| compound | space group | theory | result |
|---|---|---|---|
| Ba2BiCl | R-3m | r²SCAN+rVV10 | average Bader charge of Ba 1.34 e; average Bader charge of Bi -1.78 e; average Bader charge of Cl -0.90 e |
| PdAg7 | Fm-3m | r2SCAN | average Bader charge of Pd -0.24 e; average Bader charge of Ag 0.03 e |
| IrSn4 | P3121 | r2SCAN | average Bader charge of Ir -1.26 e; average Bader charge of Sn 0.31 e |
| CsKCdF4 | I4mm | r2SCAN | average Bader charge of Cs 0.91 e; average Bader charge of K 0.91 e; average Bader charge of Cd 1.47 e; average Bader charge of F -0.82 e |
| C14H15N3S | P-1 | r²SCAN+rVV10 | average Bader charge of C 0.11 e; average Bader charge of H 0.11 e; average Bader charge of N -1.02 e; average Bader charge of S -0.07 e |
| Ti5Sb3N | P63/mcm | r2SCAN | average Bader charge of Ti 1.24 e; average Bader charge of Sb -1.47 e; average Bader charge of N -1.80 e |
| Ac3Cu2CoO9 | P-3m1 | r²SCAN+U | average Bader charge of Cu 1.35 e; average Bader charge of Co 1.58 e; average Bader charge of Ac 2.29 e; average Bader charge of O -1.24 e |
| SrCaPdZn | R3m | r²SCAN+rVV10 | average Bader charge of Sr 1.10 e; average Bader charge of Ca 0.88 e; average Bader charge of Pd -1.56 e; average Bader charge of Zn -0.42 e |
| TlPb2SbO6 | C2/c | r2SCAN | average Bader charge of Tl 1.65 e; average Bader charge of Pb 1.40 e; average Bader charge of Sb 3.02 e; average Bader charge of O -1.25 e |
| K3Ir(CN)6 | Pbcn | r2SCAN | average Bader charge of K 0.89 e; average Bader charge of Ir 1.10 e; average Bader charge of C 0.84 e; average Bader charge of N -1.47 e |
| Cs2KScBi2 | Ibam | r²SCAN+rVV10 | average Bader charge of Cs 0.69 e; average Bader charge of K 0.71 e; average Bader charge of Sc 1.51 e; average Bader charge of Bi -1.80 e |
| Ba5Pd2O9 | P321 | r2SCAN | average Bader charge of Ba 1.55 e; average Bader charge of Pd 1.35 e; average Bader charge of O -1.16 e |
| Ba2Ni4Ga3Si | P-4m2 | r2SCAN | average Bader charge of Ba 1.24 e; average Bader charge of Ni -0.57 e; average Bader charge of Ga -0.08 e; average Bader charge of Si 0.02 e |
| Y6RhZn5 | Cmmm | r2SCAN | average Bader charge of Y 1.50 e; average Bader charge of Rh -2.19 e; average Bader charge of Zn -1.37 e |
| Sr2In3Ge | Pmm2 | r2SCAN | average Bader charge of Sr 1.39 e; average Bader charge of In -0.58 e; average Bader charge of Ge -1.06 e |
| Bi2CuAlS5 | Cmc21 | r2SCAN | average Bader charge of Bi 1.32 e; average Bader charge of Cu 0.52 e; average Bader charge of Al 2.33 e; average Bader charge of S -1.10 e |
| Ca3MnO4 | C2/m | r²SCAN+U | average Bader charge of Ca 1.52 e; average Bader charge of Mn 1.45 e; average Bader charge of O -1.50 e |
| SrRhSn | P4/nmm | r²SCAN+rVV10 | average Bader charge of Sr 1.30 e; average Bader charge of Rh -0.85 e; average Bader charge of Sn -0.45 e |
| PbZnInBr5 | C2/c | r²SCAN+rVV10 | average Bader charge of Pb 1.21 e; average Bader charge of Zn 1.04 e; average Bader charge of In 0.77 e; average Bader charge of Br -0.61 e |
| Ba3CrSb2O9 | P-3m1 | r²SCAN+U | average Bader charge of Ba 1.59 e; average Bader charge of Cr 1.83 e; average Bader charge of Sb 2.79 e; average Bader charge of O -1.35 e |
| Ac(OH)2Br | P21/m | r2SCAN | average Bader charge of Ac 2.34 e; average Bader charge of O -1.35 e; average Bader charge of H 0.57 e; average Bader charge of Br -0.77 e |
| CaAu10Zn2 | Fmmm | r2SCAN | average Bader charge of Ca 1.52 e; average Bader charge of Au -0.27 e; average Bader charge of Zn 0.60 e |
| Pd12Zn3As | P4/mmm | r2SCAN | average Bader charge of Pd -0.16 e; average Bader charge of Zn 0.58 e; average Bader charge of As 0.20 e |
| Ir2ZnB | P63/mmc | r2SCAN | average Bader charge of Ir -0.41 e; average Bader charge of Zn 0.46 e; average Bader charge of B 0.37 e |